First-principles data

When the product complex of the gas-phase ligand exchange Nb((CH3)3CN)(N(CH3)2)3 + AlH3 → NbH((CH3)3CN)(N(CH3)2)2 + AlH2(N(CH3)2) (singlet spin state) is calculated with ωB97X-D3(BJ), the r(Al–N) for the bond made in the reaction is 1.92 angstrom and the MBO(Al–N) for the bond formed during the reaction is 0.67.

We ran ωB97X-D3(BJ) on an intermediate of the gas-phase ligand exchange Cu(iPr-amd) + AlH3 → CuH + AlH2(iPr-amd) (singlet, with both the old and the new bonds; iPr-amd: N,N'-diisopropylacetamidinate) and found that its r(Al–N) for the bond made in the reaction is 1.96 angstrom and its MBO(Al–N) for the bond formed during the reaction is 0.68.

When gaseous Al(NH2) (name: amidoaluminium) is calculated with ωB97X-D3(BJ), the aluminum–nitrogen distance is 1.797 angstrom.

We ran ωB97X-D3(BJ) on gaseous Al(NEtMe)2 (name: bis(ethylmethylamido)aluminium) and found that its r(Al-N) (center to ligand) is 1.794 angstrom and its N-Al-N bond angle is 121 degrees.

When gaseous AlH2(N(CH3)2) is calculated with PBE0-D3(BJ), the bond length between the central Al atom and the ligand N atom is 1.771 angstrom, the bond length between the central Al atom and the ligand H atom is 1.582 angstrom, the Knizia IAO charge on the central Al atom is 0.81 e and the Bader partial charge on the central aluminum atom is 2.27 e.

We ran ωB97X-D3(BJ) on gaseous Al(NCO) (name: (isocyanato)aluminium) and found that its aluminum–nitrogen distance is 1.808 angstrom.

When the product complex of the gas-phase ligand exchange Cu(iPr-amd) + Al(CH3)2Cl → CuCl + Al(iPr-amd)(CH3)2 (singlet; iPr-amd: N,N'-diisopropylacetamidinate) is calculated with ωB97X-D3(BJ), the r(Al–N) for the bond made in the reaction is 1.91 angstrom and the MBO(Al–N) for the bond formed during the reaction is 1.44.

When the first transition state in the aqueous cleavage of the Al-N bond of Al(OH)2(H2O)-NHAl(OH)2(H2O) (a cluster model of AlN) by H2SO4 (3 further explicit waters, etchant at 1 mol/L, its parts already together, a path on which the metal first binds the new group; at this point: Al-O forms and H transfer) is calculated with B3LYP-D4/C-PCM, the Al–N(leaving group) distance is 1.904 angstrom, the abs(ν_imag) is 63 1/cm, the interatomic distance r(Al-O) for the developing bond is 2.816 angstrom and the ∠(forming bond, bond to LG) is 79 degrees.